Simulation summary

With r2SCAN+SOC, we obtain for trigonal V3WSi2C2 (#156) a formation energy of -0.44 eV/atom. Measurements on unstrained BeSe (F-43m) find a band gap of 4.2 eV. Calculations on wurtzite BeSe (#186) (+3% (11-20) biaxial strain) with DD-r2SCANH yield a computed band gap of 4.47 eV. With r2SCAN, we obtain for rhombohedral BaLaTe2 (#166) (-1% (0001) biaxial strain) (remark: without LO-TO splitting) a highest zone-center phonon frequency of 138 cm-1. Calculations on MgSnPAs (R3m) with HSE06 yield a lowest optical phonon at the zone centre (negative if imaginary) of 69.39 cm⁻¹. With HSE06, we obtain for cubic CdAl2 (#225) a volume of 21.3 Å³/atom. Calculations on hexagonal Zr3Ir2PdAl3 (#189) with HSEsol yield a volume of 17.0 Å³/atom. With SCAN, we obtain for cubic AgCuAl6 (#225) (remark: doubtful) a density of states within about 0.2 eV of the Fermi level of 0.403 states/eV per atom. Calculations on trigonal Bi2O2S (#164) with r2SCAN yield a formation energy of -1.01 eV/atom. With MACE-MPA-0 (machine-learned potential), we obtain for tetragonal BaLaZr2O6 (#123) a bulk modulus of 158 GPa. Calculations on orthorhombic Ba3SnS4 (#25) (P = 6 GPa) with r2SCAN yield a computed band gap of 1.17 eV. Calculations on trigonal CdSb2 (#164) with PET-MAD-S 1.6 (machine-learned potential) yield a lowest optical phonon at the zone centre (negative if imaginary) of 78.99 cm⁻¹. With MACE-MPA-0 (machine-learned potential), we obtain for monoclinic BaAs2 (#11) (remark: doubtful: it relaxed to a cell whose proportions differ from the given one's by over 8%) a formation energy of -0.76 eV/atom.